First-principles data

Formula  Space group  Theory  Volume dependence of the magnetic moment, ∂ln m/∂ln V  Bulk modulus under hydrostatic loading [GPa]
Y₅N  #166  r2SCAN meta-GGA  0.77  53.0
WMnNi₂  #139  r2SCAN meta-GGA  1.22  217